First-principles data

| compound | case | functional | remark | segregation energy from the film's middle (negative if favorable) [eV per Al] |
|---|---|---|---|---|
| a free-standing (-111) film of 6 cation layers cut from monoclinic (P21/c) HfO2 | bare, doped with 1 Al for Hf and 1 F for O per 44 Å² cell, dopants in the outermost cation layer | one-shot HSE06 on r²SCAN+rVV10 orbitals and geometries | the same calculation in r2SCAN+rVV10 missed its lab check | -1.116 |